First-principles data

rev-vdW-DF2 predicts that AlClI* on Al/Cu-terminated θ-CuAl2(101) has a shortest bond from adsorbate Al to surface Cu of 2.35 Å, a shortest bond from adsorbate Al to surface Al of 2.75 Å, a shortest bond from adsorbate I to surface Al of 2.97 Å, a Al-Cl bond length within the adsorbate of 2.12 Å and a Al-I bond length within the adsorbate of 2.64 Å.

rev-vdW-DF2 gives Al(N(CH3)2)Cl adsorbed on Al/Cu-terminated η2-CuAl(001) (axes b < c < a) a shortest bond from adsorbate Al to surface Cu of 2.56 Å, a shortest bond from adsorbate Al to surface Al of 2.67 Å, a shortest bond from adsorbate N to surface Al of 1.99 Å, a Al-N bond length within the adsorbate of 1.97 Å, a C-N bond length within the adsorbate of 1.49 Å and a Al-Cl bond length within the adsorbate of 2.16 Å.